Calculated properties

Formula; Space group; System; Method; Calculated band gap [eV]
intermetallic In10Sn4Bi(100); I4/m, tetragonal; 11.2 Å thick layer; HSE06; 0.00
TiSnPtS6 (titanium tin platinum sulfide); R3, rhombohedral; -; HSEsol; 1.38